Be2PbSiP4 (I-4) by r2SCAN meta-GGA → phononic thermal conductivity κ$_{ph}$ parallel to the crystallographic a axis at 300 K from the BTE at the r2SCAN level 30.25 W/mK, κ$_{ph}$(300 K) parallel to b from the Peierls–Boltzmann equation at the r²SCAN level 30.25 W/mK, c-axis lattice thermal conductivity at 300 K from the Boltzmann transport equation with r2SCAN 24.41 W/mK, phonon mean-free-path at a normalised accumulated thermal conductivity of 0.5 at 300 K (Peierls–Boltzmann equation, r²SCAN) 544.8 nm, isotopically pure average lattice thermal conductivity at 300 K (r2SCAN, BTE) 28.56 W/mK, four-phonon (4ph) share of scattering among the phonons responsible for heat transport at 300 K from the Peierls–Boltzmann equation in r2SCAN 5.4 %
TiMnSn4 (P6222), (10-10) surface by r2SCAN meta-GGA → surface formation energy 0.82 J m⁻²
(111) A15 Ta$_3$Au surface (Pm$\bar{3}$n) by r2SCAN meta-GGA → work function Φ 4.07 eV
YCuOSe (P4/nmm) by r2SCAN meta-GGA → density 6.27 g/cc, decomposition energy ΔE$_d$ (compound minus competing phases) 13 meV/atom, E$_{coh}$ per atom 5.53 eV atom⁻¹
VIrBe$_4$ (F$\bar{4}$3m) by r2SCAN meta-GGA → transport spin polarization (negative if minority spins dominate) 84 %, lowest plasma frequency ω$_p$ along any direction 3.56 eV, max. eigenvalue of the ω$_p$ tensor 3.56 eV, ρ$_{0λ}$ 12.6 10⁻¹⁶ Ω m², ρ × λ (best axis) 12.6 10⁻¹⁶ Ω m², resistivity × electron MFP, worst axis 12.6 10⁻¹⁶ Ω m²
(102) ordered Mg$_{0.5}$Hg$_{0.25}$Zn$_{0.25}$Se surface (I$\bar{4}$2m) by r2SCAN meta-GGA → surface formation energy 0.42 J m⁻²
Li4Ni3Mn5O16 (P2/m), (101) surface by r2SCAN meta-GGA → surface formation energy 1.26 J m⁻²
SrAu3Al4 (P4/mmm) by r2SCAN meta-GGA → modulus of rigidity (G) 37 GPa, Young modulus 97 GPa
GaSbS$_4$ (P2/m), temperature: 300, mass of: Ga, mass: 114.8 by Boltzmann equation in r2SCAN+rVV10, with Ga's mass set to 114.8 → directionally averaged κ$_L$ at 300 K from the r2SCAN phonon BTE with one element's mass altered 4.90 W/mK, largest eigenvalue of κ$_{lat}$ (r2SCAN, phonon BTE, T = 300 K, one element's mass altered) 6.70 W/mK, minimum over directions of the lattice thermal conductivity κ$_l$ at 300 K from r2SCAN Boltzmann transport with mass substitution on one element 1.69 W/mK, ratio of maximum to minimum directional lattice thermal conductivity at 300 K from the Boltzmann transport equation with r2SCAN and an altered atomic mass for one element 3.96, mean phonon thermal conductivity of the isotopically pure crystal at 300 K from the Boltzmann transport equation in r2SCAN, with the mass of one element altered 4.92 W/mK, mean relative phonon linewidth at 300 K (BTE, r2SCAN, one element's mass changed) 3.40 %
(211) CaIrIn$_4$ surface (Pmma) by r2SCAN meta-GGA → surface formation energy 0.88 J m⁻²
(11$\bar{2}$0) Pb$_4$Hf$_3$TeO$_{13}$ surface (R3m) by r2SCAN meta-GGA → surface formation energy 1.18 J m⁻²
HgCd4O5 (I4/m) by r2SCAN+rVV10 (remark: only rough, in a semimetal) → second-largest principal plasma energy ħω_p as a fraction of the largest 0.85
ordered In$_{0.75}$Al$_{0.25}$As (P$\bar{4}$3m) by G0W0 with spin-orbit coupling → theoretical energy gap 1.00 eV
Zr3Co8Ga (R3m) by r2SCAN meta-GGA → bulk modulus 162 GPa
Ag2BeGeSe4 (I-4), (101) surface by r2SCAN meta-GGA → surface formation energy 0.36 J m⁻²
CeMgAu (P-62m) by r2SCAN meta-GGA → formation energy -0.65 eV atom⁻¹